First-principles data

Experiment gives B2 Mg1 O5 Sr1 (P21/c) a density of 3.499 g/cm³ (calculated from X-ray cell, X-ray diffraction). According to r2SCAN meta-GGA, B2 Mg1 O5 Sr1 in P2$_1$/c, #14 has a density of 3.50 g/cm³, an energy above competing phases of 0 meV/atom and a cohesive energy of 6.29 eV/atom.
According to Boltzmann equation in the hybrid HSE06, In2AlAsSe3 in Cm (temperature: 300) has a mean lattice thermal conductivity at 300 K by the Boltzmann equation in HSE06 of 5.17 W/(m K), a lattice thermal conductivity in its worst direction at 300 K by the Boltzmann equation in HSE06 of 3.58 W/(m K), a ratio of the best direction's lattice thermal conductivity to the worst's at 300 K by the Boltzmann equation in HSE06 of 2.01 and a mean width of the phonons, as a share of their frequency, at 300 K by the Boltzmann equation in HSE06 of 0.98 %.
At the r2SCAN meta-GGA level, Al18 Co5 Ni3 in Cm, #8 shows an energy of formation of -0.46 eV/atom.
According to Boltzmann equation in r2SCAN, with B's mass set to 40, chalcopyrite CuBSe$_2$ (temperature: 300, mass of: B, mass: 40.0) has a share of the lattice thermal conductivity that is tunnelling between modes at 300 K by the Boltzmann equation in r2SCAN, with one element's mass changed of 2.53 %, a share of the heat-carrying phonons' scattering that is by four-phonon collisions at 300 K by the Boltzmann equation in r2SCAN, with one element's mass changed of 6.0 %, a free path beyond which half of the heat is carried at 300 K by the Boltzmann equation in r2SCAN, with one element's mass changed of 85.7 nm, a lattice thermal conductivity along a at 300 K by the Boltzmann equation in r2SCAN, with one element's mass changed of 6.53 W/(m K), a lattice thermal conductivity along b at 300 K by the Boltzmann equation in r2SCAN, with one element's mass changed of 6.53 W/(m K) and a lattice thermal conductivity along c at 300 K by the Boltzmann equation in r2SCAN, with one element's mass changed of 7.73 W/(m K).
At the r2SCAN meta-GGA level, CdZn3O4 in P3m1 shows a lattice thermal conductivity along a at 300 K by the Boltzmann equation in r2SCAN of 15.33 W/(m K), a lattice thermal conductivity along b at 300 K by the Boltzmann equation in r2SCAN of 15.33 W/(m K), a lattice thermal conductivity along c at 300 K by the Boltzmann equation in r2SCAN of 7.17 W/(m K), a free path beyond which half of the heat is carried at 300 K by the Boltzmann equation in r2SCAN of 29.8 nm, a mean lattice thermal conductivity with one isotope of each element at 300 K by the Boltzmann equation in r2SCAN of 13.37 W/(m K) and a share of the heat-carrying phonons' scattering that is by four-phonon collisions at 300 K by the Boltzmann equation in r2SCAN of 16.0 %.
At the r2SCAN, from the optical spectrum level, Hf2 Zn3 in Cmcm, #63 shows a plasma energy of the free electrons of 3.90 eV.
According to r2SCAN+rVV10, Ce1 Mg1 O8 P2 in I$\bar{4}$m2, #119 has a bulk modulus of 140 GPa.
At the r2SCAN meta-GGA level, Ag1 Al1 Hg2 S4 in I$\bar{4}$, #82 shows a density of 5.86 g/cm³, an energy above competing phases of 27 meV/atom and a cohesive energy of 2.95 eV/atom.